DFT results

Calculations on Ag3Al in Cmmm (on the lattice of Zn3Al) with r2SCAN+SOC (remark: doubtful) yield an average Fermi velocity of 10.55 10⁵ m/s. Calculations on LaYCu₂ in P4/mmm, No. 123 with r2SCAN meta-GGA (remark: doubtful) yield an average Fermi velocity of 4.724 10⁵ m/s. Calculations on LaScZn2 in Fm-3m with TPSS yield an average Fermi velocity of 2.716 10⁵ m/s. Calculations on ZrGa₂ in P6/mmm, No. 191 (+1.5% shear, axes [0001] and [112̄0]) with r2SCAN+SOC (remark: doubtful) yield an average Fermi velocity of 4.726 10⁵ m/s. With rSCAN, we obtain for Cu3Au-type TiPt₃ an average Fermi velocity of 2.657 10⁵ m/s. Calculations on InAlSn₂ in P4/mmm, No. 123 with rev-vdW-DF2 (remark: doubtful) yield an average Fermi velocity of 10.48 10⁵ m/s. With vdW-DF3-opt1, we obtain for LaScCu₂ in Fm3̄m, No. 225 (remark: doubtful) an average Fermi velocity of 2.963 10⁵ m/s. Calculations on AuSn in I4/mmm, No. 139 with WC (remark: doubtful) yield an average Fermi velocity of 11.19 10⁵ m/s. With HSE06 hybrid DFT, we obtain for Mn₂AlGe in I4mm, No. 107 (uniaxially strained by +2% along [110]) an average Fermi velocity of 3.661 10⁵ m/s, an energy relative to the unstrained structure of 4.715 meV per atom and a σ_uniaxial (tensile > 0) of 5.769 GPa. With HSE06 hybrid DFT, we obtain for ScNb₂Si in P4/mmm, No. 123 (using the ScNb₂Al cell parameters) (remark: doubtful) an average Fermi velocity of 3.647 10⁵ m/s. Calculations on Sc₂RuNi in P4/mmm, No. 123 (external pressure of 5 GPa) with AM05 (remark: doubtful) yield an average Fermi velocity of 3.901 10⁵ m/s. Calculations on MoAg in P2₁/m, No. 11 with DFT-LDA (remark: doubtful) yield an average Fermi velocity of 4.562 10⁵ m/s.